Computed values

Calculations on the surface reaction CHCHCHCHCHO_ads → CHCHCCHCHO_ads + H_ads on single-crystal Ru(0001) with harmonic transition-state theory on optB88-vdW//rev-vdW-DF2 (remark: the same calculation in rev-vdW-DF2 missed its lab check on barriers) yield a log10 kf(200 °C) in s⁻¹ of 10.5, a log10 kf(300 °C) in s⁻¹ of 11.0, a log10 kf(400 °C) in s⁻¹ of 11.3 and a common logarithm of the rate constant of the back reaction in s⁻¹ per site, at 300 °C and unit coverages of 7.9. With B2GP-PLYP-D3(BJ)//ωB97X-D3(BJ), we obtain for the gas-phase dissociative electron attachment e⁻ + TaF5(NH3) → TaF4(NH3)⁻ (as loosely held pieces) + F (remark: not checked against measurements) a minimum energy thermochemically required for the reaction at 0 K of 5.23 eV. Calculations on tricarbonyl(1,3-cyclohexadiene)ruthenium adsorbed on a full inhibitor layer of (dimethylamino)trimethylsilane (bound by SiMe3(NMe2) + H* → SiC3H9* + C2H7N; 2.8 per nm²) on amorphous SiO2 surface bearing 4.1 OH groups per nm² (1.45 nm² cell, gas at 10 Pa) with transition-state theory on optB88-vdW//r2SCAN+rVV10 (remark: not checked against measurements; one patch of a glass that a learned potential made; the slab has a lower form; with estimated vibrations) yield a log10 of the equilibrium fractional coverage by the intact molecule at 250 °C, ignoring reactions of -7.8. With rev-vdW-DF2, we obtain for atomic Cl adsorbed on Mo/Si-terminated tetragonal MoSi2(110) (remark: this method missed its lab check on binding energies) a ΔG_ads (harmonic approximation, 200 °C, 10 Pa) of -2.76 eV, a ΔG_ads (harmonic approximation, 300 °C, 10 Pa) of -2.56 eV and a ΔG_ads (harmonic approximation, 400 °C, 10 Pa) of -2.36 eV. With harmonic transition-state theory on optB88-vdW//rev-vdW-DF2, we obtain for dissociation of adsorbed N2 into 2 adsorbed N atoms on Mo(111) (remark: the same calculation in rev-vdW-DF2 missed its lab check on barriers) a log10 kf(200 °C) in s⁻¹ of 11.7, a log10 kf(300 °C) in s⁻¹ of 11.9, a log10 kf(400 °C) in s⁻¹ of 12.1, a common logarithm of the rate constant of the back reaction in s⁻¹ per site, at 300 °C and unit coverages of -3.7 and a base-10 logarithm of the reactive sticking coefficient at 300 °C of 0.0. With r2SCAN meta-GGA, we obtain for an O atom (bonded to 1 In, 1 Ga and 2 Zn; 3.79 Å from the defect) at an O vacancy holding one H (charge -1; as H on metal; the missing O was bonded to 2 In, 1 Ga and 1 Zn; nearest metals Zn at 1.9 Å, Ga at 2.0 Å, In at 2.1 Å, In at 2.4 Å and Ga at 3.4 Å) in amorphous indium gallium zinc oxide with an atomic ratio of In:Ga:Zn = 3:1:2 (remark: not checked against measurements; a learned potential made the glass; it may ionize in a larger cell; metals trap two of the electrons, and in HSE06 such forms are almost never as stable as charge +1; without the cell's charged background, about 0.2 eV higher per unit of positive charge; with the core hole its sign may differ) an O 1s BE shift (initial state only) vs. mean O BE of the defect-free film of 0.60 eV and an O 1s binding energy shift without final-state effects, relative to the same atom in the absence of the defect of 0.22 eV. Calculations on a free-standing (001) nanofilm (thickness 1.83 nm) of titanium aluminide in P4/mmm, tetragonal (indices of the four-atom cell, 9 atomic layers, both faces Al-terminated, 300 K, current along [100]) with RPBE on rescaled r2SCAN geometries (remark: not checked against measurements) yield a ballistic-limit G/W (chemical potential shift Δμ = -0.2 eV) of 16.9 G₀/nm, a ballistic-limit G/W (chemical potential shift Δμ = -0.1 eV) of 17.0 G₀/nm, a ballistic-limit G/W (chemical potential shift Δμ = +0.1 eV) of 13.5 G₀/nm and a ballistic-limit G/W (chemical potential shift Δμ = +0.2 eV) of 11.9 G₀/nm. Calculations on the aqueous conversion of [Ru(C2H3O2)(H2O)5]⁺ (octahedral, singlet, ligand bound by 1 carboxyl O) to [Ru(C2H3O2)(H2O)4]⁺ (octahedral, singlet, ligand bound by 2 carboxyl O) (balanced by liquid water; ligand, in any protonation state: acetate) with r2SCAN-D4/SMD//B3LYP-D4 with no outer waters (remark: not checked against measurements) yield a ΔG°(25 °C) of 10.7 kJ mol⁻¹. With RPBE on r2SCAN+rVV10 geometries, we obtain for lone Ag atom on a substrate-free pristine 1T-HfS2 single layer (remark: not checked against measurements; may not be converged) a trans-sheet penetration energy barrier measured from the as-landed position of 3.36 eV. Calculations on zinc replacing aluminum in alpha-aluminum oxide (charge -1, no free-carrier scattering, 1e20 defects/cm³) with PBEsol (partly with r2SCAN force constants) + T-matrix and Boltzmann transport (remark: the same calculation in r2SCAN missed its lab check on dopants that give free carriers; the defect's scattering is probably a little low) yield an average rate of phonon scattering by defects at 2 THz of 0.43 ns⁻¹, an average rate of phonon scattering by defects at 3 THz of 4.1 ns⁻¹, an average rate of phonon scattering by defects at 4 THz of 82 ns⁻¹, an average rate of phonon scattering by defects at 6 THz of 120 ns⁻¹, an average rate of phonon scattering by defects at 8 THz of 82 ns⁻¹ and an average rate of phonon scattering by defects at 12 THz of 100 ns⁻¹. With HSE06 hybrid DFT, we obtain for F occupying the oxygen site in a-Ga2O3 (at an O site originally bonded to Ga at 1.86 Å, Ga at 1.94 Å, Ga at 2.05 Å, Ga at 2.08 Å) (remark: a learned potential made the glass; not checked against measurements; one site in one model; a lower form of another sort isn't counted) a reaction energy for filling the oxygen vacancy with ½F2 (charge state 0 → +1, Fermi level at the CBM, negative if favorable) of -3.21 eV and a reaction energy for filling the oxygen vacancy with ½F2 (charge state +2 → +1, Fermi level at the CBM, negative if favorable) of -4.43 eV. With HSE06 hybrid DFT, we obtain for F adatom on freestanding monolayer 1T-SnS2 (remark: the same atoms are lower as another defect; such values missed their lab check) a (+1/−1) charge transition level above the VBM of 1.42 eV, a (+1/−1) charge transition level below the CBM of 1.11 eV and a defect level ε(+1/-1) with respect to the vacuum level of -6.02 eV.